According to WC, LiVF$_{3}$ (R-3, rhombohedral) (-4.5% biaxial strain in the (0001) plane, other dimensions held) has a magnetic moment of 0.00 μB/atom.

According to GFN1-xTB (tight binding), AgCuCl$_{2}$ (P3m1, trigonal) has an atomic volume of 23.7 Å³/atom.